Simulation summary

Pb1 Sr1 (Cmcm); PET-OMAD-S (machine-learned potential); bulk modulus: 27 GPa
ruthenium aluminide (RuAl) (P3m1), at the lattice parameters of AgAl; PBEsol; average nearest-neighbor distance: 2.636 angstrom; average nearest-neighbor distance at the 12-coordinate Ru site: 2.789 angstrom
scheelite-type barium tungstate (I4₁/a); PET-OMAD-S (machine-learned potential); bulk modulus: 60 GPa [measured: bulk modulus = 57 GPa]
Bi1 Li2 Na1 (Fm3̄m); r2SCAN; theoretical E_g^dir: 1.128 eV